{"compound": "polar orthorhombic (Pca21) HfO2 with Y on 6.25% of the cation sites and compensating vacancies on 1.56% of the O sites", "system": "stress-free, one quasi-random Hf30Y2O63 cell", "method": "DFT-PBEsol", "lattice constant a [Å]": 5.241, "lattice constant b [Å]": 5.033, "lattice constant c [Å]": 5.070}
{"compound": "amorphous Al2O3 with 7.2×10¹⁴ OH/cm²", "system": "bis(cyclopentadienyl)dihydridomolybdenum adsorbed, in-plane cell area 1.11 nm²", "method": "ωB97M-V//r2SCAN+rVV10", "remark": "not checked against measurements; one patch of a glass that a learned potential made; the slab has a lower form", "molecular adsorption energy (negative if bound) [eV]": -1.23}
{"compound": "NH2(ads) on clean Rh(111)", "system": "intact molecule, surface coverage 1.01 nm^-2", "method": "rev-vdW-DF2", "shortest bond from adsorbate N to surface Rh [Å]": 2.06}
{"compound": "amorphous In-Ga-Zn oxide (In:Ga:Zn = 5:1:3)", "system": "O atom (neighbours In at 2.06 Å (which has 6 O), In at 2.07 Å (6 O), In at 2.10 Å (5 O)), defect-free, quenched sample 4, 1 eV broadening, energy scale calibrated to ZnO's measured peak", "method": "LAK with a full core hole on r2SCAN geometries", "remark": "not checked against measurements; a learned potential made the glass", "peak cross-section of the O K-edge absorption (1st of 2 peaks) [Mb]": 0.95, "peak cross-section of the O K-edge absorption (2nd of 2 peaks) [Mb]": 0.80}
{"compound": "Si–Si bond rupture on H₂O attack in aqueous medium (silicon represented by the cluster Si(OH)3–SiH3)", "system": "extra explicit H2O: 3, medium: pure water, mechanism: associative", "method": "r2SCAN-D4/SMD//B3LYP-D4", "remark": "this method missed its lab check", "Gibbs energy of the product complex relative to the separated reactants (25 °C) [kJ/mol]": -98.7}
{"compound": "I-covered Ag(111) at a coverage of 1.2 I atoms/nm², starting from the clean surface", "system": "0.86 nm² slab cell", "method": "RPBE//r2SCAN+rVV10", "remark": "r2SCAN+rVV10 missed its lab check on level shifts", "work function [eV]": 4.46, "change in work function from the unmodified surface [eV]": 0.20}
{"compound": "amorphous HfO2 with 6.7×10¹⁴ OH/cm²", "system": "reaction O-[C3H9Si]* + HfCp2Cl2 → O-Hf(C5H5)2Cl* + [C3H9Si]Cl (HfCp2Cl2 = dichlorobis(cyclopentadienyl)hafnium) at a full inhibitor layer of (dimethylamino)trimethylsilane (bound by SiMe3(NMe2) + H* → SiC3H9* + C2H7N; 2.5 per nm²), less one molecule per cell,, 1.19 nm² slab cell, gas phase at 10 Pa", "method": "transition-state theory on optB88-vdW//r2SCAN+rVV10", "remark": "not checked against measurements; one patch of a glass that a learned potential made; with estimated vibrations", "log10 of the rate constant of the reaction from the adsorbed state in s⁻¹ (250 °C)": -13.5}
{"compound": "ferroelectric lithium metatantalate", "system": "Zr_Li", "method": "DFT-HSE06", "remark": "less sure for a partly filled d or f shell; the host's gap is unsure", "transition level above valence band (+3/+1) [eV]": 4.92, "transition level below conduction band (+3/+1) [eV]": 0.56}
{"compound": "interstitially incorporated N2 molecule in amorphous InGaZnO4 prepared by melt quenching at 3 K/ps", "system": "site next to a void, relaxing at q = 0 to an N2 molecule with one N–In bond of 2.54 Å and no metal bond on the other N, Fermi level at the CBM, referenced to gas-phase N2", "method": "HISS", "remark": "a learned potential made the glass; not checked against measurements; without dispersion; one site in one model", "formation energy (charge 0) [eV]": 1.32}
{"compound": "elementary step TiBr4* + AlCl3* → AlBrCl3* + TiBr3* on Al-terminated Al3Ti(110)", "method": "r2SCAN+rVV10//rev-vdW-DF2", "remark": "the same calculation in rev-vdW-DF2 missed its lab check; may include the slab's own magnetism; the program warned about an electronic state; close to its periodic image, so may depend on the cell's size", "activation barrier from the separately adsorbed reactants [eV]": 1.08}
{"compound": "diamond cubic elemental silicon", "system": "N_Si–Pt_Si center, charge +1, C3v symmetry, atom: the defect's N, with 3 Si and 1 Pt as neighbours", "method": "DFT-r2SCAN", "single-atom (Einstein) wavenumber (stiffest axis, with all other atoms held) [cm-1]": 520, "single-atom (Einstein) wavenumber (middle axis, with all other atoms held) [cm-1]": 518, "single-atom (Einstein) wavenumber (softest axis, with all other atoms held) [cm-1]": 354}
{"compound": "gas-phase dissociation HfCl4(SMe2) → HfCl3(SMe2) + Cl", "method": "B2GP-PLYP-D3(BJ)//ωB97X-D3(BJ)", "remark": "not checked against measurements", "bond dissociation energy at 0 K [eV]": 5.20}
{"compound": "Ru(0001) (clean surface)", "system": "reaction HfCl4 → HfCl3* + Cl* at a full inhibitor layer of pentanenitrile (bound by BuCN → C5H8N* + ½ H2; 2.5 per nm²), less one molecule per cell,, in-plane cell area 1.57 nm²", "method": "r2SCAN+rVV10", "remark": "not checked against measurements; other bonds change too", "transition-state energy (relative to the separated reactants) [eV]": -3.45, "activation barrier (from the adsorbed state) [eV]": 0.15, "shift of the transition-state energy by the inhibitor (inhibited less uninhibited surface, each at its best site) [eV]": -0.63, "reaction energy (from the separated reactants to the adsorbed products) [eV]": -3.49}
{"compound": "gaseous HfF4(C2H4)⁻", "system": "doublet, anion of: (ethylene)tetrafluorohafnium", "method": "ωB97X-D3(BJ)", "zero-point energy [eV]": 1.591}
{"compound": "gaseous ZrBr3", "system": "name: zirconium tribromide", "method": "ωB97M-V//ωB97X-D3(BJ)", "remark": "not checked against measurements; a ground state's spin is unsure", "adiabatic electron affinity [eV]": 1.55, "anion vertical detachment energy [eV]": 1.80}
{"compound": "Ta–ligand bond scission in Ta(N(CH3)2)* forming Ta* and N(CH3)2* on Al3Ta(110) with Al termination", "method": "harmonic transition-state theory on r2SCAN+rVV10//rev-vdW-DF2", "remark": "the same calculation in rev-vdW-DF2 missed its lab check on barriers; no saddle was found on the path", "log10 of the forward rate constant in s⁻¹ (200 °C)": 4.1, "log10 of the forward rate constant in s⁻¹ (300 °C)": 5.5, "log10 of the forward rate constant in s⁻¹ (400 °C)": 6.6, "log10 of the backward rate constant in s⁻¹ (300 °C, per site at unit coverages)": 12.0}
{"compound": "HF2⁻-mediated Si–O bond scission in the SiO2 model cluster Si(OH)3-OSiH3 in water", "system": "associative attack at 1 molar etchant, with 4 more water molecules included explicitly", "method": "LC-ωPBE-D3(BJ)/SMD//B3LYP-D4", "remark": "this method missed its lab check; the change with temperature is unreliable", "log10 of the Eyring rate per bond in s⁻¹ (80 °C, 1 mol/L of etchant)": 2.6}
{"compound": "OH adsorbed on the Al/Sc termination of Al3Sc(111)", "method": "r2SCAN+rVV10//rev-vdW-DF2", "remark": "the same calculation in rev-vdW-DF2 missed its lab check", "formation energy (against H2O(g) and H2(g)) [eV]": -1.62}
{"compound": "aqueous reaction H2O + [BF2(OH)(OSiH3)]⁻ → [BF2(OH)2]⁻ + SiH3(OH)", "system": "undissociated solutes at 1 mol L⁻¹ in pure water, no explicit solvent molecules", "method": "r2SCAN-D4/SMD//B3LYP-D4", "remark": "checked against only a few measurements", "Gibbs energy of reaction at 25 °C [kJ/mol]": 6.3}
{"compound": "amorphous In-Ga-Zn oxide (In:Ga:Zn = 1:2:1)", "system": "Zn atom (bonded to 5 O at 1.95 to 2.21 Å), defect-free, quenched sample 2", "method": "LAK on r2SCAN geometries", "remark": "such values missed their lab check; a learned potential made the glass", "quadrupole coupling C_Q of ⁶⁷Zn [MHz]": -22.8}
{"compound": "bare Pt(111) slab", "system": "surface Pt atom (bonded to 12 Pt; 2.3 Å below the surface's top heavy atom; one of 16 alike)", "method": "PBEsol ΔSCF on r2SCAN+rVV10 geometries", "core-level Pt 4f7/2 binding energy (from the Fermi level, calibrated to one measured line) [eV]": 71.02, "core-level Pt 4f7/2 binding-energy shift (relative to the substrate's own line) [eV]": -0.04}
{"compound": "hexagonal Y (yttrium)", "space_group": "P6_3/mmc", "system": "slip by 1/3[-12-10] on the (10-11) plane", "method": "LDA on r2SCAN geometries", "remark": "not checked against measurements", "unstable stacking fault energy (relaxed only along the normal) [mJ/m²]": 433}
{"compound": "electron-impact ion-pair formation from gas-phase SiCl2(SH) giving SiCl(SH)⁺ and Cl⁻", "method": "PBE0-D3(BJ)//ωB97X-D3(BJ)", "remark": "not checked against measurements", "thermochemical threshold energy at 0 K [eV]": 8.39}
{"compound": "dissociation of Al(N(CH3)2)2I* into Al(N(CH3)2)2* and I* on Al-terminated γ-TiAl(110)", "method": "rev-vdW-DF2", "remark": "this method puts whole depositions too far uphill", "reaction energy (each species adsorbed separately) [eV]": 0.16}
{"compound": "amorphous In_1Zn_1O_x", "method": "DFT-r2SCAN", "remark": "a learned potential made the glass", "share of In atoms with coordination number 4 [%]": 3, "share of In atoms with coordination number 5 [%]": 45, "share of In atoms with coordination number 6 [%]": 52, "share of In atoms with coordination number 7 [%]": 0}
{"compound": "W(110) (clean surface)", "system": "reaction benzaldehyde → C7H5O* + H* (by C-H scission), 1.13 nm² slab cell, gas phase at 10 Pa", "method": "transition-state theory on optB88-vdW//r2SCAN+rVV10", "remark": "r2SCAN+rVV10 missed its lab check on sticking probabilities; a lower path may exist; assumes that the H is carried off", "log10 of the net rate per site in s⁻¹, ignoring competing reactions (150 °C)": 4.4, "log10 of the net rate per site in s⁻¹, ignoring competing reactions (250 °C)": 4.3, "log10 of the net rate per site in s⁻¹, ignoring competing reactions (350 °C)": 4.3, "log10 of the net rate per site in s⁻¹, ignoring competing reactions (450 °C)": 4.3}
{"compound": "surface reaction SiBrN(CH3)2_ads → N(CH3)2_ads + SiBr_ads on C54 TiSi2(111), Si termination", "method": "optB88-vdW//rev-vdW-DF2", "remark": "the same calculation in rev-vdW-DF2 missed its lab check", "activation barrier from the adsorbed reactant [eV]": 0.59}
{"compound": "cyclo[C(CH3)(SiH)CHCHCHCH]* → MeCp* + SiH* on Si-terminated PtSi(011) (b < a < c)", "method": "harmonic transition-state theory on optB88-vdW//rev-vdW-DF2", "remark": "the same calculation in rev-vdW-DF2 missed its lab check on barriers", "log10 of the forward rate constant in s⁻¹ (200 °C)": 7.8, "log10 of the forward rate constant in s⁻¹ (300 °C)": 8.8, "log10 of the forward rate constant in s⁻¹ (400 °C)": 9.5, "log10 of the backward rate constant in s⁻¹ (300 °C, per site at unit coverages)": 8.9}
{"compound": "intermediate in the aqueous cleavage of the Si-H bond of Si(SiH3)(OH)2-H (a cluster model of silicon) by water", "system": "3 further explicit waters, in pure water, associative path; at this point: adduct", "method": "B3LYP-D4/C-PCM", "Si-H distance (bond to the leaving group) [Å]": 1.561}
{"compound": "pair of neutral Nb and Ba atoms in vacuum", "system": "lowest-energy state found, with respect to the isolated atoms", "method": "scalar-relativistic PBE0", "remark": "not checked against measurements", "interaction energy (0.35 Å apart) [eV]": 8648.0, "interaction energy (0.4 Å apart) [eV]": 5950.5, "interaction energy (0.45 Å apart) [eV]": 4283.5, "interaction energy (0.5 Å apart) [eV]": 3180.2, "interaction energy (0.6 Å apart) [eV]": 1819.9, "interaction energy (0.7 Å apart) [eV]": 1056.2}
{"compound": "MeSH adsorbed on bare anatase TiO2(101)", "system": "intact molecule, surface coverage 0.86 nm^-2", "method": "HSE06-D3//r2SCAN+rVV10", "remark": "not checked against measurements", "adsorption energy (negative if bound) [eV]": -1.03}
{"compound": "a free-standing (001) film of 3 cation layers cut from polar orthorhombic (Pca21) Hf0.5Zr0.5O2", "system": "polar axis c, Hf and Zr in alternate planes, with 1 × (F⁻ added on the positive face and O replaced by F on the negative face) per 26 Å² cell", "method": "HSE06 on r2SCAN+rVV10 geometries", "remark": "this method missed its lab check; the k-mesh can miss a band edge", "ionisation energy (from the bulk band edge, polarization's positive face) [eV]": 7.54, "ionisation energy (from the bulk band edge, polarization's negative face) [eV]": 8.92}